DFT results

As2CaO6 [Pbcn, orthorhombic] by HSE06 hybrid DFT => net moment 0.00 μB/atom
F32LiPa4Tl11 [Amm2, orthorhombic] by PBE0 => net moment 0.00 μB/atom
Zr6SiBr8Cl4 [P-1] by r2SCAN meta-GGA => net moment 0.00 μB/atom
AlGaGeRu2 [I41/amd, tetragonal] by r2SCAN meta-GGA => net moment 0.00 μB/atom
LaRu3Th2 [P2/c, monoclinic] by r2SCAN meta-GGA => net moment 0.00 μB/atom
AlNa2O2 [R-3m, rhombohedral] by r2SCAN meta-GGA => net moment 0.00 μB/atom
AgFO2Ti [Ima2, orthorhombic] by r2SCAN meta-GGA => net moment 0.00 μB/atom
MnGa4 [Im-3m] by r2SCAN meta-GGA => net moment 0.00 μB/atom